Within SevenNet-l3i5 (machine-learned potential), Cd5S3Se2 (I-4m2) (+1% uniaxial strain along [001]) is found to have a strain energy per atom of 0.210 meV per atom and a σ_uniaxial (tensile > 0) of 0.250 GPa.
Within DFT (PBEsol), MgTlBiCl₆ (P312, no. 149) (+2.4% biaxial strain in the (11-20) plane) is found to have a strain energy per atom of 2.249 meV per atom and a ⟨σ_∥⟩ (tension positive) of 0.499 GPa.
Within r2SCAN meta-GGA, BeTe (F-43m) (+1.2% biaxial strain in the (110) plane) is found to have a strain energy per atom of 2.727 meV per atom and a ⟨σ_∥⟩ (tension positive) of 1.597 GPa.
Within r2SCAN meta-GGA, GeSiN₂O (Cm, no. 8) (+1% biaxial strain in the (001) plane) is found to have a strain energy per atom of 2.021 meV per atom and a ⟨σ_∥⟩ (tension positive) of 2.802 GPa.
Within SevenNet-l3i5+D3(BJ) (machine-learned potential), CdHgSeTe (R3m, no. 160) (+3% biaxial strain in the (0001) plane) is found to have a strain energy per atom of 12.35 meV per atom and a ⟨σ_∥⟩ (tension positive) of 2.037 GPa.
Cs₂LiAlCl₆ (Fm3̄m, no. 225) (+0.75% biaxial strain in the (111) plane) was studied in r2SCAN meta-GGA, where its strain energy per atom equals 0.507 meV per atom and its ⟨σ_∥⟩ (tension positive) equals 0.414 GPa.
Within r2SCAN+D3(BJ), Ba2ZnSeO6 (Fm-3m) (+2.4% biaxial strain in the (001) plane) is found to have a strain energy per atom of 4.217 meV per atom and a ⟨σ_∥⟩ (tension positive) of 2.130 GPa.
FeTaF₆ (Fm3̄m, no. 225) (-2% uniaxial strain along [001]) was studied in CHGNet 0.3.0 (machine-learned potential), where its strain energy per atom equals 1.881 meV per atom and its σ_uniaxial (tensile > 0) equals -1.972 GPa.
Within MACE-MPA-0 (machine-learned potential), SiO2 (C2221) (+3.6% shear strain between [100] and [010]) is found to have a strain energy per atom of 1.379 meV per atom and a τ_shear of 0.783 GPa.
Cs2Rb2BeAsP (R3m) (+2.25% biaxial strain in the (0001) plane, other dimensions held) was studied in r2SCAN+D3(BJ)-ATM, where its strain energy per atom equals 4.432 meV per atom and its ⟨σ_∥⟩ (tension positive) equals 0.765 GPa.
Ca4MgTe5 (Immm) (+1% biaxial strain in the (001) plane) was studied in r2SCAN meta-GGA, where its strain energy per atom equals 1.622 meV per atom and its ⟨σ_∥⟩ (tension positive) equals 0.820 GPa.
LuCuO₂ (P6₃/mmc, no. 194) (-1.5% biaxial strain in the (10-10) plane) was studied in r2SCAN meta-GGA, where its strain energy per atom equals 6.111 meV per atom and its ⟨σ_∥⟩ (tension positive) equals -4.584 GPa.
Ag₂Cu₂TiTe₄ (I4̄2m, no. 121) (+1.5% biaxial strain in the (001) plane, other dimensions held) was studied in PET-MAD-S 1.6 (machine-learned potential), where its strain energy per atom equals 3.540 meV per atom and its ⟨σ_∥⟩ (tension positive) equals 1.365 GPa.
Within PET-OMat-S (machine-learned potential), TiSi₃C₄ (Amm2, no. 38) (-2% biaxial strain in the (001) plane) is found to have a strain energy per atom of 9.333 meV per atom and a ⟨σ_∥⟩ (tension positive) of -6.797 GPa.
Within r2SCAN meta-GGA, InAl2P3 (P3m1) (+1% biaxial strain in the (0001) plane, other dimensions held) is found to have a strain energy per atom of 2.709 meV per atom and a ⟨σ_∥⟩ (tension positive) of 1.942 GPa.
KLa2NbO6 (C2/m) (-2% biaxial strain in the (001) plane) was studied in DFT (PBEsol), where its strain energy per atom equals 8.134 meV per atom and its ⟨σ_∥⟩ (tension positive) equals -4.327 GPa.
Within PET-OMat-S (machine-learned potential), kotulskite (PdTe) (-1.2% uniaxial strain along [1-100]) is found to have a strain energy per atom of 0.541 meV per atom and a σ_uniaxial (tensile > 0) of -0.646 GPa.
HfZr₂TiO₈ (P4̄2m, no. 111) (+1% biaxial strain in the (100) plane, other dimensions held) was studied in r2SCAN meta-GGA, where its strain energy per atom equals 3.632 meV per atom and its ⟨σ_∥⟩ (tension positive) equals 5.227 GPa.
Within r2SCAN meta-GGA, Cs2Y2S3Te (P3m1) (-4.5% biaxial strain in the (0001) plane) is found to have a strain energy per atom of 36.58 meV per atom and a ⟨σ_∥⟩ (tension positive) of -4.417 GPa.
Mg₃BN₃ (P4/mmm, no. 123) (+3% biaxial strain in the (001) plane) was studied in TPSS, where its strain energy per atom equals 14.78 meV per atom and its ⟨σ_∥⟩ (tension positive) equals 6.962 GPa.
Within DFT (PBEsol), alpha-Ga2O3 (R-3c) (+1.5% uniaxial strain along [1-100]) is found to have a strain energy per atom of 1.838 meV per atom and a σ_uniaxial (tensile > 0) of 4.006 GPa.
Y₂Sc₃In₂N₇ (R3m, no. 160) (-3% biaxial strain in the (0001) plane) was studied in DFT (PBEsol), where its strain energy per atom equals 31.36 meV per atom and its ⟨σ_∥⟩ (tension positive) equals -14.09 GPa.
Within SCAN+rVV10, TeSe3O8 (Ama2) (-3% uniaxial strain along [010], other dimensions held) is found to have a strain energy per atom of 2.594 meV per atom and a σ_uniaxial (tensile > 0) of -1.517 GPa.
Nb₃Au₂ (I4/mmm, no. 139) (+1.5% uniaxial strain along [100]) was studied in PET-OMat-S (machine-learned potential), where its strain energy per atom equals 1.466 meV per atom and its σ_uniaxial (tensile > 0) equals 1.730 GPa.
ZnAl₂SnO₆ (P3̄m1, no. 164) (+2.4% biaxial strain in the (0001) plane) was studied in rev-vdW-DF2, where its strain energy per atom equals 10.80 meV per atom and its ⟨σ_∥⟩ (tension positive) equals 5.819 GPa.
Within SevenNet-0 (machine-learned potential), antifluorite Li₂Te (-0.5% biaxial strain in the (001) plane) is found to have a strain energy per atom of 0.146 meV per atom and a ⟨σ_∥⟩ (tension positive) of -0.203 GPa.
Within r2SCAN meta-GGA, ScAlN₂ (R3̄m, no. 166) (-2.4% uniaxial strain along [11-20]) is found to have a strain energy per atom of 7.858 meV per atom and a σ_uniaxial (tensile > 0) of -10.68 GPa.
Within DFT (PBEsol), SnSiO₄ (I4̄, no. 82) (+1.5% biaxial strain in the (001) plane) is found to have a strain energy per atom of 0.348 meV per atom and a ⟨σ_∥⟩ (tension positive) of 0.392 GPa.
Within r2SCAN+SOC, hexagonal La2O3 (P-3m1) (+1.5% uniaxial strain along [1-100]) is found to have a strain energy per atom of 0.970 meV per atom and a σ_uniaxial (tensile > 0) of 1.248 GPa.
Within SevenNet-0 (machine-learned potential), CsCl-type RhIn (Pm3̄m, no. 221) (-2% biaxial strain in the (001) plane) is found to have a strain energy per atom of 4.309 meV per atom and a ⟨σ_∥⟩ (tension positive) of -1.942 GPa.
Within DFT (PBEsol), CsAgPo (P4/nmm, no. 129) (+1% biaxial strain in the (001) plane) is found to have a strain energy per atom of 0.641 meV per atom and a ⟨σ_∥⟩ (tension positive) of 0.301 GPa.
Mg₃ZnTe₄ (P4̄3m, no. 215) (+4.5% biaxial strain in the (111) plane) was studied in WC, where its strain energy per atom equals 25.66 meV per atom and its ⟨σ_∥⟩ (tension positive) equals 2.725 GPa.